Within DFT (LDA), ordered Ta0.5Nb0.5Ru3 [P4/mmm] (+0.75% uniaxial strain along [100]) is found to have a density of states within about 0.2 eV of the Fermi energy of 1.165 states/eV per atom.
Within PBE+D3(BJ), GaLaSe3 [Pm-3m] is found to have a density of states within about 0.2 eV of the Fermi energy of 0.329 states/eV per atom.